r2SCAN+rVV10 run on vacuum-separated HfO2 (001) slab containing 3 cation planes and constructed from the non-centrosymmetric orthorhombic structure (space group Pca2_1), bulk polarization along c, pristine surfaces (remark: this method missed its lab check; it may have no barrier to the lower form; only metastable) finished: bulk-referenced out-of-plane strain between cation planes 1 and 2 (labeled from the face with positive bound polarization charge) = -3.2 %, bulk-referenced out-of-plane strain between cation planes 2 and 3 (labeled from the face with positive bound polarization charge) = -0.8 %
r2SCAN+rVV10 run on free-standing ZrO2 slab (parent phase: tetragonal P42/nmc, orientation: (100), cation layers: 8), indices for (a, b, c) = (3.6, 3.6, 5.2) Å, 1 HCl(ads) per 37 Å² on each side (remark: not checked against measurements) finished: cation layer 1–2 spacing change vs. bulk (layer 1 at surface, avg. of both sides) = -18.4 %, cation layer 2–3 spacing change vs. bulk (layer 1 at surface, avg. of both sides) = 13.2 %, cation layer 3–4 spacing change vs. bulk (layer 1 at surface, avg. of both sides) = -7.8 %, cation layer 4–5 spacing change vs. bulk (layer 1 at surface, avg. of both sides) = 7.5 %
r2SCAN+rVV10 run on freestanding (011)-oriented monoclinic Hf0.5Zr0.5O2 (P21/c) thin film with a thickness of 8 cation layers, strained +3% along both in-plane axes, Hf and Zr on alternating atomic planes, nothing adsorbed (remark: this method missed its lab check) finished: interlayer relaxation between cation layers 1 and 2 relative to the bulk (numbered from the surface with the higher vacuum level) = -21.3 %, interlayer relaxation between cation layers 2 and 3 relative to the bulk (numbered from the surface with the higher vacuum level) = 7.9 %, interlayer relaxation between cation layers 3 and 4 relative to the bulk (numbered from the surface with the higher vacuum level) = -4.8 %, interlayer relaxation between cation layers 4 and 5 relative to the bulk (numbered from the surface with the higher vacuum level) = 2.6 %, interlayer relaxation between cation layers 5 and 6 relative to the bulk (numbered from the surface with the higher vacuum level) = -4.8 %, interlayer relaxation between cation layers 6 and 7 relative to the bulk (numbered from the surface with the higher vacuum level) = 8.5 %
r2SCAN+rVV10 run on free-standing θ-Al2O3(100) slab (C2/m) with 6 cation layers, indices based on a 11.8 × 2.9 × 5.6 Å unit cell, 2×1 supercell, coverage of 5 H2O per 33 Å² on each side (remark: not checked against measurements; some molecules are loosely bound and turn easily; sensitive to the arrangement of H) finished: interlayer relaxation between cation layers 1 and 2 relative to the bulk (numbered from the surface with the higher vacuum level) = 0.0 %, interlayer relaxation between cation layers 2 and 3 relative to the bulk (numbered from the surface with the higher vacuum level) = 0.1 %, interlayer relaxation between cation layers 3 and 4 relative to the bulk (numbered from the surface with the higher vacuum level) = 0.0 %, interlayer relaxation between cation layers 4 and 5 relative to the bulk (numbered from the surface with the higher vacuum level) = 0.1 %, interlayer relaxation between cation layers 5 and 6 relative to the bulk (numbered from the surface with the higher vacuum level) = 0.0 %
r2SCAN+rVV10 run on free-standing SnO2(100) thin film (rutile, P42/mnm, 6 cation layers), 2 by 1 cell, top and bottom faces each with 2 × (O removed, NH put in its place) per 30 Å² cell (remark: not checked against measurements; sensitive to the arrangement of H) finished: interlayer relaxation between cation layers 1 and 2 relative to the bulk (numbered from the surface with the higher vacuum level) = 1.5 %, interlayer relaxation between cation layers 2 and 3 relative to the bulk (numbered from the surface with the higher vacuum level) = 0.2 %, interlayer relaxation between cation layers 3 and 4 relative to the bulk (numbered from the surface with the higher vacuum level) = 0.2 %, interlayer relaxation between cation layers 4 and 5 relative to the bulk (numbered from the surface with the higher vacuum level) = 0.3 %, interlayer relaxation between cation layers 5 and 6 relative to the bulk (numbered from the surface with the higher vacuum level) = -2.2 %
r2SCAN+rVV10 run on unsupported (01-12) slab of corundum-type α-Ga2O3 (space group R-3c) containing 8 cation layers, indices for (a, b, c) = (5.0, 5.0, 13.4) Å, 3 H2O(ads) per 27 Å² on each side (remark: not checked against measurements) finished: cation layer 1–2 spacing change vs. bulk (layer 1 at surface, avg. of both sides) = 6.6 %, cation layer 2–3 spacing change vs. bulk (layer 1 at surface, avg. of both sides) = -1.4 %, cation layer 3–4 spacing change vs. bulk (layer 1 at surface, avg. of both sides) = 0.3 %, cation layer 4–5 spacing change vs. bulk (layer 1 at surface, avg. of both sides) = -0.2 %
r2SCAN+rVV10 run on free-standing (100)-cut slab of Pbca TiO2 (brookite) containing 6 layers of metal atoms, indices for (a, b, c) = (9.2, 5.4, 5.1) Å, 1 NH3(ads) per 28 Å² on each side (remark: not checked against measurements) finished: cation layer 1–2 spacing change vs. bulk (layer 1 at surface, avg. of both sides) = -2.5 %, cation layer 2–3 spacing change vs. bulk (layer 1 at surface, avg. of both sides) = -0.1 %, cation layer 3–4 spacing change vs. bulk (layer 1 at surface, avg. of both sides) = -0.8 %